{"compound": "SrBaH4", "space_group": "P4/mmm", "system": "neutral Sr-on-Ba antisite, 24-atom cell, from the pure elements", "method": "PBE+D3", "ΔEf [eV]": -0.09}
{"compound": "PtIn2", "space_group": "Fm-3m", "system": "Sn substituting for In, 1 in 16", "method": "DFT (r2SCAN)", "unit-cell parameter a [Å]": 6.412, "average distance from the dopant site to its 4 nearest neighbors [Å]": 2.743, "ΔV_atom/V_atom [%]": 0.062}
{"compound": "W2SSe2Te", "space_group": "No. 156", "system": "substitutional phosphorus on the selenium site (site 2 of 2), with 5.56% phosphorus", "method": "r2SCAN0", "remark": "doubtful", "theoretical largest Eg near the Fermi energy [eV]": 1.240, "theoretical HOMO-LUMO gap [eV]": 1.240}
{"compound": "InGaAl2O6", "space_group": "R3", "method": "DFT (PBE)", "conduction-band effective mass [m0]": 0.29}
{"compound": "RuCoSi2", "space_group": "P21", "method": "DFT (PBEsol)", "unit-cell parameter a [Å]": 4.561, "lattice constant b [Å]": 4.561, "unit-cell parameter c [Å]": 4.567, "mass density [g/cm3]": 7.559, "average distance from each atom to its closest neighbor [Å]": 2.324, "conventional unit cell angle β [°]": 90.21}
{"compound": "CaIn2As2", "space_group": "No. 194", "system": "neutral lithium in an interstitial position, 30-atom supercell", "method": "RPBE", "remark": "doubtful", "total magnetic moment per cell [Bohr magnetons]": 0.024, "largest local spin magnetic moment μ_spin [Bohr magnetons]": 0.001}
{"compound": "Ni3Fe(100) surface", "space_group": "No. 59", "system": "6.0 Å slab", "method": "EAM (force field)", "γ_surf [J m⁻²]": 1.57}
{"compound": "CsAl3", "space_group": "F222", "system": "Pb substituting for Al (4-fold site), 1 in 18", "method": "DFT (LDA)", "theoretical HOMO-LUMO gap [eV]": 0.000}
{"compound": "ZnSn2O5(001) surface", "space_group": "No. 63", "system": "15.4 Å slab", "method": "DFT (PBE)", "ionisation energy [eV]": 6.48}
{"compound": "A7 Sb", "system": "neutral monovacancy, 32-atom supercell", "method": "DFT (PBE)", "average outward displacement of the defect's nearest neighbors [Å]": -0.114, "maximum host-atom displacement Δr_max [Å]": 0.151}
{"compound": "ordered Ta0.5Nb0.5N(100) surface", "space_group": "No. 44", "system": "5.9 Å slab", "method": "WC", "electron work function [eV]": 3.86}
{"compound": "Ge2PBr", "system": "sheet, under +2% of biaxial strain in its plane", "method": "PW91", "electron affinity [eV]": 4.48}